In experiments on WTe2 (Pmn21), the density is 9.43 g/cm³. WTe₂ (P6₃/mmc) was studied in HSE06+D3, where its computed least direct gap equals 1.36 eV, its density equals 10.56 g/cm³ and its energy above competing phases equals -121 meV/atom.

Within r²SCAN+rVV10, PdBi₃ (Im3̄) is found to have a shear modulus of 21 GPa and a Young's modulus of 58 GPa.

Within r²SCANh, Li₂Ta₂OSF₈ (P4/n) is found to have a volume of 15.3 Å³/atom.

AgAs₂ (P2₁/c) (temperature: 600, bands: hse06, carriers: electrons, doping: 19) was studied in strained cells' stresses (r²SCAN), where its longitudinal modulus, as AMSET was given it equals 86 GPa.